{"formula": "Ru-for-Co substitution at the Σ9 (221)[11̄0] STGB of fluorite-structured CoSi₂", "case": "0.79 solute atoms per nm²", "xc": "RPBE", "remark": "not checked against measurements", "segregation energy from the same sort of site in bulk CoSi2 (negative if bound) (most stable site) [eV]": -0.66}